r2SCAN+SOC gives a neutral Au vacancy in Ca2AuAg [Fm-3m] (32-atom cell) a D(E) averaged from about 0.4 eV below to about 0.4 eV above E_F of 0.591 states/eV per atom.

DFT (LDA) predicts that V_Sn[0] (site 2 of 4) in ordered Sn0.25Ge0.6875Si0.0625 [P3m1] (48-atom cell) has a D(E) averaged from about 0.4 eV below to about 0.4 eV above E_F of 0.170 states/eV per atom.